DFT results

crystal  symmetry  case  theory  remark  result
beta-tin Si  I41/amd  neutral Si vacancy, 32-atom cell  PBEsol  doubtful: the k-mesh, or the interpolation on it, may be too coarse  DOS near EF (about ±0.4 eV) 0.367 states/eV per atom
Ba2Mn3As2O2  I-4m2  -  PBE  -  DOS near EF (about ±0.4 eV) 0.314 states/eV per atom; largest on-site spin moment 3.881 Bohr magnetons
NbWS3Te  P3m1  Cl substituting for S (site 2 of 3), 1 in 12  PBE+D3(BJ)  doubtful  DOS near EF (about ±0.4 eV) 0.398 states/eV per atom
TiTaC2  P4/mmm  -  PBEsol  -  DOS near EF (about ±0.4 eV) 0.297 states/eV per atom
Hf4CN3  Pm-3m  -  AM05  -  DOS near EF (about ±0.4 eV) 0.282 states/eV per atom
TiSi2TaC4  P3m1  -  PBE  -  DOS near EF (about ±0.4 eV) 0.229 states/eV per atom
TiTaSi4  Amm2  -  PBEsol  -  DOS near EF (about ±0.4 eV) 0.403 states/eV per atom
VTaNbC3  P3m1  substitutional Zr on the Nb site (Zr_Nb), 1 out of 4  r2SCAN  doubtful: the cells may differ in a second way, such as a distortion that only some of them made, so their differences needn't come from the stated change  DOS near EF (about ±0.4 eV) 0.348 states/eV per atom